crystal  space group  system  theory  remark  result
Ga4Al2P3As3  P1, triclinic  neutral Ga on the Al site (next to 1 As and 3 P), 36-atom host supercell, chemical potentials taken from the elemental phases  LDA  doubtful: it includes the strain energy of another functional's geometry  E_form 0.40 eV
Ga3InAl2AsN5  P3, trigonal  -  AM05  -  hole effective mass mh* harmonically averaged over directions 0.689 mₑ
ordered Sn0.25Si0.75(1 0 0) surface  Pmn21, orthorhombic  6.0 Å slab, dangling bonds saturated with H  r2SCAN  -  γ (relative to bulk and molecular H2) 0.176 J/m2
ordered W0.5Mo0.5S1.5Se0.5  -  Sc-on-Mo substitution in a sheet, Sc doping level: 16.7%  r2SCAN  -  theoretical widest gap in the density of states around EF 0.866 eV; theoretical electronic gap between occupied and empty levels 0.000 eV
Pd2Cu3  P4/mmm  -  LAK  doubtful  density of electronic states g(E) within roughly 0.4 eV on either side of the Fermi level 0.378 states/eV per atom
AlAs  I-4m2, tetragonal  Ge-on-As substitution, (001)-oriented, in-plane biaxial strain of -1%, 1 of 27 sites doped  PBEsol+D3(BJ)  doubtful  net spin magnetisation per cell 0.472 Bohr magnetons; maximum site-projected spin moment 0.121 Bohr magnetons
Cu3InO2  P2, monoclinic  -  MACE-MPA-0 (machine-learned potential)  -  average volume per atom 15.5 Å3/atom
Ta2PdS4Se2  -  two-dimensional structure  PBEsol  doubtful  electron work function 5.38 eV